Calculated properties

CoIrTe6 (R-3, #148) by DFT-r2SCAN -> unscreened plasma energy of free electrons 3.16 eV, least unscreened plasma energy over polarisations 2.86 eV, lowest plasmon 18.40 eV, sunlight absorbed by an opaque piece 41 %, daylight through a 10 nm film 16 %, width of hyperbolic range 0.00 eV
Pu2Br4Cl (R-3m) by r2SCAN+rVV10 -> site moments (Pu) 5.10 μB
NaClF6 (C2/m) by r2SCAN with spin–orbit coupling -> r2SCAN gap with the coupling 3.67 eV
PbIn2Br6 (R3, #146) by r2SCAN+rVV10 -> mean Bader basin volume (Pb) 28.0 Å³, mean Bader basin volume (In) 23.2 Å³, mean Bader basin volume (Br) 35.9 Å³
Cu2Au7 (P-62m, #189) by DFT-r2SCAN -> absorption of a small sphere in water (400 to 700 nm) 28 μm²/μm³, absorption of a small sphere in water (700 to 1350 nm) 1.9 μm²/μm³
Bi2GeSe4 (R3m, #160) by r2SCAN+rVV10 -> electron mass (in the ab plane) 0.28 m_e, electron mass (along c) 7.6 m_e
PbCdMn2F8 (Cmmm) by DFT-HSE06 -> computed least direct gap 4.42 eV, computed band gap with spin-orbit coupling 4.23 eV
HfZr2Sn2 (P4/mbm, #127) by DFT-r2SCAN -> mean Bader basin volume (Hf) 21.1 Å³, mean Bader basin volume (Zr) 17.5 Å³, mean Bader basin volume (Sn) 28.3 Å³